- Li2AgAu (Fm-3m), (110) surface: DFT (PBEsol) surface energy 0.8 J/m2